Computed values

We ran r²SCAN-D4//PBE0-D3(BJ) on gaseous Fe(acac)2 (acac: acetylacetonato) and found that its relative energy of the triplet spin state with respect to the quintet is 42.9 kJ/mol.
We ran r²SCAN-D4//PBE0-D3(BJ) on gaseous WBr2 (remark: a ground state's spin is unsure) and found that its relative energy of the triplet spin state with respect to the quintet is 59.5 kJ/mol and its energy of the broken-symmetry singlet relative to the quintet is 58.8 kJ/mol.